DFT results

HfSiC2 (space group R3m) by PBEsol → lowest zone-center optical phonon frequency (negative if imaginary) 123.9 1/cm
bismuth lead tantalum oxide (BiPb2TaO6) (space group Fm-3m) by PBE → lowest zone-center optical phonon frequency (negative if imaginary) -207.8 1/cm
Ru-Al compound RuAl2 (space group I4/mmm), under 8 GPa by PBEsol → lowest zone-center optical phonon frequency (negative if imaginary) 281.0 1/cm
Cd2Zn2Se3Te (space group Pmm2), +1.2% shear strain between [001] and [010] by Stillinger-Weber (force field) → lowest zone-center optical phonon frequency (negative if imaginary) 65.19 1/cm
TaSnTe4, sheet by r2SCAN → lowest zone-center optical phonon frequency (negative if imaginary) -32.24 1/cm
tetragonal PbTiO3 (space group P4mm), ε_[110] = +1.6%, uniaxial by PBEsol → lowest zone-center optical phonon frequency (negative if imaginary) 73.38 1/cm
Ge7C (space group P-43m) by PET-MAD-S 1.6 (machine-learned potential) → lowest zone-center optical phonon frequency (negative if imaginary) 98.79 1/cm
Mg3Si2GeAs6 (space group P31m) by MACE-MPA-0 (machine-learned potential) → lowest zone-center optical phonon frequency (negative if imaginary) 55.29 1/cm
lead oxide (PbO) (space group P4/nmm), lattice fixed to that of SnO by PBE+D3(BJ) → lowest zone-center optical phonon frequency (negative if imaginary) 94.30 1/cm
SrCa2F6 (space group P-3m1), -2.4% biaxial strain in the (0001) plane by PBEsol → lowest zone-center optical phonon frequency (negative if imaginary) 97.38 1/cm, average ε_∞ 2.332
Cu2CdGeTe4 (space group I-4) by PET-OMAD-S (machine-learned potential) → lowest zone-center optical phonon frequency (negative if imaginary) 44.59 1/cm
cobalt zinc germanide (Co4ZnGe3) (space group R3) by MACE-MPA-0 (machine-learned potential) → lowest zone-center optical phonon frequency (negative if imaginary) 114.7 1/cm
Hf2Ti2CN3 (space group R-3m) by SevenNet-l3i5 (machine-learned potential) → lowest zone-center optical phonon frequency (negative if imaginary) 98.10 1/cm
ordered Si0.75Sn0.25 (space group P-4m2), (001) plane strained biaxially by -0.8% by LDA → lowest zone-center optical phonon frequency (negative if imaginary) 87.92 1/cm
tungsten sulfide (WS3) (space group Pm-3m) by PET-MAD-S 1.6 (machine-learned potential) → lowest zone-center optical phonon frequency (negative if imaginary) -54.06 1/cm
wurtzite AlAs (space group P63mc), (10-10) plane strained biaxially by -1% by PBEsol → lowest zone-center optical phonon frequency (negative if imaginary) 63.82 1/cm
In2Al3As4Sb (space group R3m) by PET-OMat-S+D3(BJ) (machine-learned potential) → lowest zone-center optical phonon frequency (negative if imaginary) 33.45 1/cm
barium ruthenium niobium oxide (Ba2RuNbO6) (space group Fm-3m) by SevenNet-l3i5 (machine-learned potential) → lowest zone-center optical phonon frequency (negative if imaginary) 106.9 1/cm
dhcp Cu by MACE-MPA-0 (machine-learned potential) → lowest zone-center optical phonon frequency (negative if imaginary) 75.36 1/cm
anatase (TiO2) by PBEsol → lowest zone-center optical phonon frequency (negative if imaginary) 139.7 1/cm, average ε_∞ 6.715, mean long-wavelength refractive index 2.591, n_e − n_o -0.113 [observed: electronic permittivity = 6.25 (anatase, single crystal, from square of refractive index), refractive index = 2.6 (anatase, at 589 nm, single listed index), size of the birefringence = 0.073 (anatase, at 589 nm)]
ZnGaPS (space group R3m) by PBEsol → lowest zone-center optical phonon frequency (negative if imaginary) 70.10 1/cm, average ε_∞ 8.167, mean long-wavelength refractive index 2.858
alpha-Co (space group P63/mmc), under 20 GPa by AM05 → lowest zone-center optical phonon frequency (negative if imaginary) 185.3 1/cm
ZnTiCTe (space group R3m) by SevenNet-l3i5 (machine-learned potential) → lowest zone-center optical phonon frequency (negative if imaginary) 78.27 1/cm
RuNiAl2 (space group P4/mmm), -3% biaxial strain in the (001) plane by PBEsol → lowest zone-center optical phonon frequency (negative if imaginary) 180.8 1/cm
Hg5Zn3SSe7 (space group R3m) by Stillinger-Weber (force field) → lowest zone-center optical phonon frequency (negative if imaginary) 18.33 1/cm
niobium phosphide (NbP) (space group I41md), ε_[110] = -2%, uniaxial by PET-OMAD-S (machine-learned potential) → lowest zone-center optical phonon frequency (negative if imaginary) 171.2 1/cm
niobium zirconium oxide (NbZr3O8) (space group Pmm2) by SevenNet-l3i5 (machine-learned potential) → lowest zone-center optical phonon frequency (negative if imaginary) 69.97 1/cm
β-tin Si (space group I41/amd), +2.4% uniaxial strain along [110] by r2SCAN → lowest zone-center optical phonon frequency (negative if imaginary) 119.5 1/cm
tin carbide (SnC) (space group P63mc) by r2SCAN → lowest zone-center optical phonon frequency (negative if imaginary) 58.63 1/cm
wurtzite MgTe, (10-10) plane strained biaxially by +3% by PBEsol → lowest zone-center optical phonon frequency (negative if imaginary) 37.81 1/cm, average ε_∞ 5.604
PtAu (space group P-6m2), +2.25% biaxial strain in the (0001) plane, other dimensions held by PET-OMAD-S (machine-learned potential) → lowest zone-center optical phonon frequency (negative if imaginary) 21.54 1/cm
wurtzite InP (space group P63mc), +4.5% uniaxial strain along [0001] by revPBE → lowest zone-center optical phonon frequency (negative if imaginary) 56.56 1/cm